Computed values

* α-cristobalite SiO2(101) with 4.9 single silanols per nm², band of the Hf-O stretch of O bonded to C and Hf (mixed with the skeletal bend at O bonded to C and Hf; one mode per cell) at the reacting site after the step O-HfCl3* + glycol → O-HfCl2(OCH2CH2OH)* + HCl (earlier: HfCl4 binds at O-H and loses Cl as HCl), 1.6 nm² cell: rev-vdW-DF2 (remark: the product may have lower forms) ⟨d⟩ of the stretching bonds 1.996 Å